First-principles data

* bare GaSb(110), etch step *SbH + HCl(g) → Cl (on 1 Ga) + *SbH-H (HCl splitting its H-Cl bond; once the site has reacted with 1 HCl), 1.58 nm² cell: r²SCAN+rVV10 length of the new Sb-H bond in the product 1.75 Å